Simulation summary

[r²SCAN on HSE06 geometries] diamond cubic Si in Fd-3m, Zn on Si's site next to interstitial Cr, charge -1, spin 5/2, about C3v symmetry, nucleus: Si with 4 Si at 2.32 to 2.36 Å, 4.83 Å from the atom with the most spin, mean of 3 alike: spin density integrated over the atom's Voronoi cell = 0.023 electrons